DFT results

Compound	Space group	Functional	Remark	Total magnetic moment per atom [Bohr magnetons per atom]
VO(OH)	P2_13	r2SCAN+rVV10	-	0.50
delafossite CoPdO2	R-3m	DFT-r2SCAN	-	0.00
Lu3MgAu2In3	P-62m	DFT-r2SCAN	-	0.00
Rb3Mo2Cl9	R3m	DFT-PBE	-	0.00
ScTa2C3	I4/mmm	DFT-r2SCAN	-	0.00
ZnCN2	I-42d	r2SCAN+rVV10	-	0.00
V2MoO6	P4_2/mnm	DFT-r2SCAN	-	0.44
TlBr	P-6m2	vdW-DF-cx	-	0.00
Tl2SrSiS4	Ama2	DFT-PBE	-	0.00
CsWCl6	C2/c	DFT-PBE	-	0.12
La2MgRuO6	P2_1/c	DFT-r2SCAN	-	0.20
BaThAt6	P-31c	DFT-r2SCAN	-	0.00
K2NaCoCl6	R-3	r2SCAN+rVV10	-	0.00
AlVO4	C2221	r2SCAN+U	-	0.00
Ca2Fe7O11	C2/m	r2SCAN+U	-	0.00
Ni2AlSi3	P-4m2	DFT-r2SCAN	-	0.00
TlNi2Se2	I4/mmm	DFT-PBE	-	0.00
Ga2SeS	R3m	DFT-PBE	-	0.00
Cs2Co2O5	Cmc2_1	r2SCAN+U	-	0.00
perovskite RbCuF3	I4/mcm	DFT-r2SCAN	-	0.00
TcOCl2F	Immm	vdW-DF3-opt2	the magnetic order is undecided	0.27
BaCaSn	P4/nmm	DFT-r2SCAN	-	0.00
Hf4Rh3B3	Pm-3m	DFT-r2SCAN	-	0.00
Tl3AsO3	P6_3	DFT-HSE06	-	0.00
Li2CrO4	Fd-3m	r2SCAN+U	-	0.00
CuFe3O6	Cm	DFT-r2SCAN	-	0.30
SrIn2Te2Br2	P3m1	r2SCAN+rVV10	-	0.00
KAg2VS4	P2	r2SCAN+rVV10	-	0.00
Pb4O(SO4)3	I-4	DFT-PBE	-	0.00
BeB2O3F2	R3	DFT-PBE	-	0.00
Y4Bi2O9	C2/m	DFT-r2SCAN	-	0.00
KNiCrF6	P2/m	r2SCAN+U+rVV10	the magnetic order is undecided	0.11